DFT results

* Fe2Co3PtNi2 (R3m): PET-OMat-S (machine-learned potential) (remark: doubtful: the cell and its end members may not have kept one structure) energy of mixing from FeCo2Ni and FePt2Ni in the R3m structure 37.03 meV/atom